gaseous Zr(GeH3)(NMe2)3⁺, doublet, cation of: tris(dimethylamido)(germyl)zirconium by ωB97X-D3(BJ) → Hirshfeld charge of the zirconium atom 0.69 e, Hirshfeld charge on the germyl ligand 0.15 e, Hirshfeld charge per dimethylamido ligand 0.05 e, Hirshfeld spin density on Zr 0.19, Hirshfeld spin population on the germyl ligand 0.40, Hirshfeld spin on each dimethylamide ligand 0.13